r2SCAN predicts that the 99Ru Mössbauer spectrum of ScHfRu2 in P4/mmm has an isomer shift against Ru metal (Ru) of -0.10 mm/s, a quadrupole coupling (Ru) of 0.05 mm/s, a field gradient Vzz (Ru) of 0.66 ×10²¹ V/m² and a field gradient's asymmetry (Ru) of 0.55.
r2SCAN gives rhombohedral Rh2Au2Zn3 intermetallic in #166 a field gradient Vzz (Rh) of -1.20 ×10²¹ V/m² and a field gradient's asymmetry (Rh) of 0.00.